DFT results

Calculations on the monoclinic K2VBr6 (001) surface (C2/m) (d_slab = 17.8 Å) with HSE06 hybrid DFT yield an electron affinity (EA) of 5.01 eV. With OFR2, we obtain for the trirutile zinc tantalate (001) surface (d_slab = 13.7 Å) an electron affinity (EA) of 4.51 eV.